Rb2Na (P63/mmc)
functional: r2SCAN+rVV10
largest atomic magnetic moment: 0.15 μ_B
volume magnetization μ$_{0M}$: 0.00 T
modulus of the electron spin polarization P(E$_{F}$): 0.00 %

Co1 Ni5 Sn2 (#38)
functional: r²SCAN
largest atomic magnetic moment: 1.60 μ_B
volume magnetization μ$_{0M}$: 0.00 T
modulus of the electron spin polarization P(E$_{F}$): 0.00 %
lowest energy among non-FM spin configurations, referenced to FM: -47 meV per magnetic atom

Hg1 Mn3 O7 (#2)
functional: r2SCAN+U
remark: the magnetic order is undecided
largest atomic magnetic moment: 2.64 μ_B
volume magnetization μ$_{0M}$: 0.79 T
lowest energy among non-FM spin configurations, referenced to FM: 0.0 meV per magnetic atom

Fe1 Ir2 Mg1 (#123)
functional: r²SCAN
largest atomic magnetic moment: 3.41 μ_B
volume magnetization μ$_{0M}$: 0.88 T
modulus of the electron spin polarization P(E$_{F}$): 60 %
lowest energy among non-FM spin configurations, referenced to FM: 9 meV per magnetic atom

Au1 Cu1 Pd5 Ru1 Sc8 (#129)
functional: r²SCAN
largest atomic magnetic moment: 0.35 μ_B
volume magnetization μ$_{0M}$: 0.03 T
modulus of the electron spin polarization P(E$_{F}$): 2 %
lowest energy among non-FM spin configurations, referenced to FM: 22 meV per magnetic atom

Co2 Mn1 Si3 (#65)
functional: r²SCAN
largest atomic magnetic moment: 0.74 μ_B
volume magnetization μ$_{0M}$: 0.22 T
modulus of the electron spin polarization P(E$_{F}$): 66 %
lowest energy among non-FM spin configurations, referenced to FM: 7 meV per magnetic atom

Bi31 Gd1 O16 Se32 (#1)
functional: r2SCAN+rVV10
remark: the magnetic order is undecided
largest atomic magnetic moment: 6.87 μ_B
volume magnetization μ$_{0M}$: 0.04 T
lowest energy among non-FM spin configurations, referenced to FM: 0.0 meV per magnetic atom

O48 Sb1 W12 Y11 (#8)
functional: r2SCAN+U
largest atomic magnetic moment: 0.88 μ_B
lowest energy among non-FM spin configurations, referenced to FM: 1 meV per magnetic atom